DFT results

Calculations on the neutral silicon vacancy (site 7 of 8) in SnGeSi₄ (P3m1) (36-atom cell, from the pure elements) with BEEF-vdW (remark: doubtful: it includes the strain energy of another functional's geometry) yield an E_form of 0.67 eV. Calculations on a tin-on-aluminum substitution (site 2 of 2) in ScAl₂B₃N₆ (Cm) (1 in 6) with hybrid DFT (HSE06) yield a computed maximum bandgap in the neighbourhood of the Fermi energy of 2.592 eV, a computed HOMO-LUMO gap of 1.135 eV, a M_tot per cell of 1 μB and a max. atomic spin moment m_s of 0.248 μB. Calculations on B8 aluminum phosphide with r2SCAN+D3(BJ) (remark: doubtful) yield a DOS within ~0.4 eV of E_F of 0.171 states/eV per atom. With LDA+U, we obtain for a two-dimensional structure of TiP₂O₆F₂ (P3̄) (1 layer) a computed E_g^dir of 3.605 eV. Calculations on a sheet of NpSeO5 (P21/m) (2 layers) with rVV10 yield an ionisation energy of 5.86 eV. With PET-MAD-S 1.6 (machine-learned potential), we obtain for the (101) surface of AgF2 (I4/mcm) (3.7 Å film) (remark: doubtful) a surface formation energy of 0.33 J/m2. Calculations on the neutral gallium vacancy (site 2 of 3) in YCu₆Ga₆ (C2/m) (26-atom cell, from the pure elements) with DFT (r2SCAN) yield an E_form of 1.45 eV. With hybrid DFT (HSE06), we obtain for a neutral K vacancy (site 2 of 2) in K2CaSnO4 (P2/m) (32-atom cell) a computed maximum bandgap in the neighbourhood of the Fermi energy of 3.248 eV, a computed HOMO-LUMO gap of 0.256 eV, a M_tot per cell of 1 μB and a max. atomic spin moment m_s of 0.174 μB. With DFT-PBEsol, we obtain for Ta2RuCo5 (Cmmm) a volume of 12.1 Å³/atom. Calculations on PdNiP (P4/nmm) with DFT (r2SCAN) yield a DOS within ~0.2 eV of E_F of 0.647 states/eV per atom. With DFT-PBEsol, we obtain for a neutral S vacancy (site 2 of 3) in ZrS2 (C2/m) (36-atom cell, S-rich) (remark: doubtful: it relaxed to a cell whose proportions differ from the given one's by over 8%) an E_form of 2.94 eV. With DFT (LDA), we obtain for Ti₆NbMoCo₄ (I4/mmm) a DOS within ~0.4 eV of E_F of 1.067 states/eV per atom. Calculations on FeCo₄ (I4/m) with DFT (r2SCAN) yield a DOS within ~0.2 eV of E_F of 0.739 states/eV per atom, a degree of spin polarisation around E_F of -63.66 % and a max. atomic spin moment m_s of 3.002 μB. Calculations on the (110) surface of CaNbRh2 (P4/mmm) (11.1 Å film) with DFT-PBEsol yield a surface formation energy of 1.44 J/m2. With EV93, we obtain for the Ga₃Al₂N₃P₂ (112̄0) surface (R3m) (5.1 Å film) an ionisation energy of 4.80 eV. With DFT (r2SCAN), we obtain for a manganese-on-iridium substitution in rutile-type iridium oxide (1 in 8) a ΔE_sub of -2.94 eV. Calculations on the Cu₂HfS₃ (100) surface (P2₁/m) (18.1 Å film) with r2SCAN+D3(BJ)-ATM yield a surface formation energy of 0.47 J/m2. Calculations on the Cs₂TaBr₆ (110) surface (Fm3̄m) (3.8 Å film) with r2SCAN+SOC yield a computed band-gap energy of 0.00 eV. With hybrid DFT (HSE06), we obtain for the (100) surface of BaMgAgGe2 (I-4m2) (9.0 Å film) a computed band-gap energy of 0.00 eV. Calculations on the neutral germanium vacancy (site 2 of 4) in CaGe₂ (calcium digermanide) (P3̄m1) (36-atom cell) with DFT (r2SCAN) yield a mean outward relaxation of the nearest neighbours around the defect of -0.137 Å and a maximum host-atom displacement Δr_max of 0.140 Å. With MACE-MPA-0 (machine-learned potential), we obtain for V₂WSi₅Ge (C2) a volume of 13.2 Å³/atom. With DFT-PBEsol, we obtain for the Ti₃In (100) surface (Pmmn) (11.8 Å film) a surface formation energy of 1.83 J/m2. With optB88-vdW, we obtain for the neutral zirconium vacancy (next to 4 Ag and 8 Zr) in HfZr₄Ag (P4/mmm) (24-atom cell, from the pure elements) (remark: doubtful: it includes the strain energy of another functional's geometry) an E_form of 2.03 eV. With DFT (r2SCAN), we obtain for Si substituting for As in In3Ga2P4As (I-4m2) (1 in 5) an a-axis length of 4.046 Å, a c-axis lattice parameter of 29.21 Å, a ⟨d⟩ from the doped site to its 4 NNs of 2.540 Å and a relative change in mean atomic volume of -0.140 %.